a-Si0.7Ta0.3O1.617N0.355 was studied in r2SCAN meta-GGA (remark: a learned potential made the glass), where its formation energy equals -2.503 eV atom⁻¹.

Within r2SCAN meta-GGA, amorphous Si68Sr32 oxynitride with 14% N (remark: a learned potential made the glass) is found to have a formation energy of -2.771 eV atom⁻¹.

amorphous 42.9La2O3·57.1SiO2 was studied in r2SCAN meta-GGA (remark: a learned potential made the glass), where its formation energy equals -3.429 eV atom⁻¹.

Within r2SCAN meta-GGA, amorphous Si94Ti6 oxynitride with 33% N (remark: a learned potential made the glass) is found to have a formation energy of -2.216 eV atom⁻¹.

Within r2SCAN meta-GGA, amorphous 30.5Y2O3·58.2SiO2·11.3Al2O3 (remark: a learned potential made the glass) is found to have a formation energy of -3.345 eV atom⁻¹.

Within r2SCAN meta-GGA, a-Si0.93Y0.07O1.357N0.405 (remark: a learned potential made the glass) is found to have a formation energy of -2.434 eV atom⁻¹.

Within r2SCAN meta-GGA, amorphous 96.4SiO2·3.6Ta2O5 (remark: a learned potential made the glass) is found to have a formation energy of -2.910 eV atom⁻¹.

Within r2SCAN meta-GGA, amorphous Al51Si49 oxynitride with 34% N (remark: a learned potential made the glass) is found to have a formation energy of -2.302 eV atom⁻¹.

Within r2SCAN meta-GGA, a-Si0.35Al0.23Sc0.23Y0.19O1.505N0.113 (remark: a learned potential made the glass) is found to have a formation energy of -3.170 eV atom⁻¹.

Within r2SCAN+D3, a-Ge33Si8As14Se45 (remark: a learned potential made the glass) is found to have a formation energy of -0.124 eV atom⁻¹.

Within r2SCAN+D3, a-Ge17As39Te39.2Se4.8 (remark: a learned potential made the glass) is found to have a formation energy of 0.081 eV atom⁻¹.

amorphous Si92Ti8 oxide was studied in r2SCAN meta-GGA (remark: a learned potential made the glass), where its formation energy equals -2.922 eV atom⁻¹.

amorphous Ge22Si16As11S43.4Se7.7 was studied in r2SCAN+D3 (remark: a learned potential made the glass), where its formation energy equals -0.321 eV atom⁻¹.

Within r2SCAN+D3, amorphous As25Sb5Se41.3Te28.7 (remark: a learned potential made the glass) is found to have a formation energy of 0.010 eV atom⁻¹.

amorphous 41.8Al2O3·31.2MgO·27SiO2 was studied in r2SCAN meta-GGA (remark: a learned potential made the glass), where its formation energy equals -3.040 eV atom⁻¹.

Within r2SCAN+D3, amorphous Ge25As16Si13Se46 (remark: a learned potential made the glass) is found to have a formation energy of -0.154 eV atom⁻¹.

Within r2SCAN meta-GGA, amorphous Si85Sc15 oxynitride with 27% N (remark: a learned potential made the glass) is found to have a formation energy of -2.431 eV atom⁻¹.

a-As27Sb12Te9.8Se51.2 was studied in r2SCAN+D3 (remark: a learned potential made the glass), where its formation energy equals -0.052 eV atom⁻¹.

a-As6Sb17Te77 was studied in r2SCAN+D3 (remark: a learned potential made the glass), where its formation energy equals 0.052 eV atom⁻¹.

Within r2SCAN meta-GGA, a-Si0.73Y0.27O1.548N0.211 (remark: a learned potential made the glass) is found to have a formation energy of -2.902 eV atom⁻¹.

Within r2SCAN meta-GGA, amorphous Al54Si46 oxynitride with 5% N (remark: a learned potential made the glass) is found to have a formation energy of -2.889 eV atom⁻¹.

Within r2SCAN meta-GGA, amorphous Si90Sc10 oxynitride with 37% N (remark: a learned potential made the glass) is found to have a formation energy of -2.180 eV atom⁻¹.

Within r2SCAN+D3, a-Ge24Sb6Se70 (remark: a learned potential made the glass) is found to have a formation energy of -0.160 eV atom⁻¹.

Within r2SCAN+D3, a-Ge36Si8Se56 (remark: a learned potential made the glass) is found to have a formation energy of -0.200 eV atom⁻¹.